HISS+SOC gives Ga4Te3Se (space group Pm) (remark: doubtful: it includes the strain energy of another functional's geometry) a mixing energy relative to GaSe and GaTe in the R3m structure of 16.82 meV atom⁻¹.